Simulation summary

Formula, Space group, Theory, Calculated smallest valence-to-conduction band separation at the same k-point [eV], Calculated electronic band gap Eg with SOC included [eV], Density [g/cm^3], E_compound − E_competing phases [meV per atom]
CuAg₂PS₄, I4̄, HSE, 2.52, 2.32, 4.48, 10